First-principles data

1. SrPtSn$_{2}$ (space group Cmcm): r2SCAN interband ε2 (3 eV) 10, interband ε2 (5 eV) 6.0
2. VRhIr$_{4}$ (space group Cmmm): r2SCAN interband ε2 (3 eV) 25, interband ε2 (5 eV) 7.7
3. Rh2IrZn5 (space group I4/mmm): r2SCAN interband ε2 (0.5 eV) 64, interband ε2 (0.75 eV) 56, interband ε2 (1 eV) 45, interband ε2 (1.25 eV) 29, interband ε2 (1.5 eV) 20, interband ε2 (2 eV) 21
4. Ba$_{2}$SrAu$_{2}$ (space group P4/mbm): r2SCAN interband ε2 (0.5 eV) 51, interband ε2 (0.75 eV) 44, interband ε2 (1 eV) 40, interband ε2 (1.25 eV) 26, interband ε2 (1.5 eV) 17, interband ε2 (2 eV) 9.0
5. NiCuAl$_{2}$ (space group Fm$\bar{3}$m): r2SCAN interband ε2 (3 eV) 12, interband ε2 (5 eV) 11
6. ZnIn$_{2}$Ga$_{8}$ (space group P4/mmm): r2SCAN interband ε2 (0.5 eV) 205, interband ε2 (0.75 eV) 163, interband ε2 (1 eV) 85, interband ε2 (1.25 eV) 57, interband ε2 (1.5 eV) 40, interband ε2 (2 eV) 21
7. La$_{3}$MgGa$_{2}$ (space group P$\bar{3}$m1): r2SCAN interband ε2 (3 eV) 11, interband ε2 (5 eV) 6.0
8. La$_{4}$Ir$_{2}$Br (space group R$\bar{3}$m): r2SCAN+rVV10 interband ε2 (3 eV) 9.0, interband ε2 (5 eV) 7.7
9. Tm$_{5}$Pt$_{3}$ (space group P6$_{3}$/mcm): r2SCAN interband ε2 (0.5 eV) 66, interband ε2 (0.75 eV) 56, interband ε2 (1 eV) 43, interband ε2 (1.25 eV) 34, interband ε2 (1.5 eV) 25, interband ε2 (2 eV) 19
10. cesium-intercalated graphite (CsC$_{8}$) (space group P6$_{2}$22): r2SCAN interband ε2 (3 eV) 0.67, interband ε2 (5 eV) 2.2
11. Sc$_{6}$GeTe$_{2}$Se$_{3}$ (space group C2/m): r2SCAN interband ε2 (3 eV) 6.8, interband ε2 (5 eV) 8.3
12. LaMg$_{11}$Pd (space group C2/m): r2SCAN interband ε2 (3 eV) 9.4, interband ε2 (5 eV) 2.1
13. Ca2LaSn (space group P4/mmm): r2SCAN interband ε2 (0.5 eV) 20, interband ε2 (0.75 eV) 26, interband ε2 (1 eV) 18, interband ε2 (1.25 eV) 18, interband ε2 (1.5 eV) 14, interband ε2 (2 eV) 15
14. TiMnFe2 (space group P4/mmm): r2SCAN interband ε2 (3 eV) 18, interband ε2 (5 eV) 8.5
15. Sr$_{3}$Pd$_{2}$P$_{3}$ (space group Cmcm): r2SCAN interband ε2 (0.5 eV) 11, interband ε2 (0.75 eV) 3.5, interband ε2 (1 eV) 3.3, interband ε2 (1.25 eV) 5.2, interband ε2 (1.5 eV) 7.9, interband ε2 (2 eV) 8.4
16. La$_{8}$AgIn$_{2}$ (space group Immm): r2SCAN interband ε2 (0.5 eV) 91, interband ε2 (0.75 eV) 59, interband ε2 (1 eV) 45, interband ε2 (1.25 eV) 36, interband ε2 (1.5 eV) 31, interband ε2 (2 eV) 22
17. Sr$_{2}$LaIr (space group Amm2): r2SCAN+rVV10 interband ε2 (3 eV) 7.5, interband ε2 (5 eV) 4.1
18. Ti$_{2}$RhAl$_{3}$ (space group P6$_{3}$/mmc): r2SCAN interband ε2 (0.5 eV) 54, interband ε2 (0.75 eV) 54, interband ε2 (1 eV) 47, interband ε2 (1.25 eV) 30, interband ε2 (1.5 eV) 26, interband ε2 (2 eV) 23
19. Pt2Cu5Au2 (space group C2/m): r2SCAN interband ε2 (3 eV) 10, interband ε2 (5 eV) 5.6
20. Y3Rh4Si4 (space group Immm): r2SCAN interband ε2 (3 eV) 8.8, interband ε2 (5 eV) 7.4
21. HoRu2P2 (space group I4/mmm): r2SCAN interband ε2 (0.5 eV) 27, interband ε2 (0.75 eV) 22, interband ε2 (1 eV) 24, interband ε2 (1.25 eV) 21, interband ε2 (1.5 eV) 17, interband ε2 (2 eV) 14
22. Cs$_{2}$Au$_{2}$Cd$_{3}$ (space group C2/m): r2SCAN interband ε2 (3 eV) 3.2, interband ε2 (5 eV) 3.0
23. ZrTi$_{2}$ (space group Cmcm): r2SCAN interband ε2 (3 eV) 15, interband ε2 (5 eV) 7.9
24. ZrAuZn$_{2}$ (space group F$\bar{4}$3m): r2SCAN interband ε2 (0.5 eV) 1.4, interband ε2 (0.75 eV) 4.1, interband ε2 (1 eV) 14, interband ε2 (1.25 eV) 20, interband ε2 (1.5 eV) 25, interband ε2 (2 eV) 18
25. PdCuAgAu (space group P4mm): r2SCAN interband ε2 (3 eV) 8.4, interband ε2 (5 eV) 4.6
26. PdIr5S8 (space group F-43m): r2SCAN interband ε2 (0.5 eV) 75, interband ε2 (0.75 eV) 33, interband ε2 (1 eV) 11, interband ε2 (1.25 eV) 5.9, interband ε2 (1.5 eV) 4.8, interband ε2 (2 eV) 8.5
27. CaAg$_{2}$ZnIn (space group Imm2): r2SCAN interband ε2 (0.5 eV) 62, interband ε2 (0.75 eV) 46, interband ε2 (1 eV) 25, interband ε2 (1.25 eV) 17, interband ε2 (1.5 eV) 25, interband ε2 (2 eV) 12
28. Mn3Ni9Ga3Al (space group Pm-3m): r2SCAN interband ε2 (3 eV) 10, interband ε2 (5 eV) 7.3
29. PdCu (space group R$\bar{3}$m): r2SCAN interband ε2 (0.5 eV) 31, interband ε2 (0.75 eV) 33, interband ε2 (1 eV) 29, interband ε2 (1.25 eV) 26, interband ε2 (1.5 eV) 23, interband ε2 (2 eV) 17
30. CaMgGa (space group Pmmn): r2SCAN interband ε2 (0.5 eV) 39, interband ε2 (0.75 eV) 18, interband ε2 (1 eV) 17, interband ε2 (1.25 eV) 29, interband ε2 (1.5 eV) 28, interband ε2 (2 eV) 26
31. Ti$_{3}$TcRh$_{2}$ (space group P4/mmm): r2SCAN interband ε2 (3 eV) 25, interband ε2 (5 eV) 13
32. NbO-type MoN: r2SCAN interband ε2 (3 eV) 18, interband ε2 (5 eV) 12